Calculated properties

[r2SCAN+rVV10] In3AsSb2 (P-3m1), In_i^{×}, 24-atom cell: density of states N(E) averaged over approximately E_F ± 0.4 eV = 0.322 states/eV per atom
[DFT (PBEsol)] orthorhombic PdGe, (100) surface, 8.6 Å film: density of states N(E) averaged over approximately E_F ± 0.2 eV = 0.379 states/eV per atom
[DFT (PBEsol)] bronze-phase TiO2, (100) surface, 17.5 Å film: surface energy = 0.83 J/m² [expt.: TiO2 (rutile, P42/mnm): mean surface energy 2.2 J/m² (anhydrous surface)]
[DFT (PBE)] GeAsSe, neutral Ge vacancy (site 2 of 2) in a sheet, 24-atom cell: conduction band minimum below the vacuum level = 4.37 eV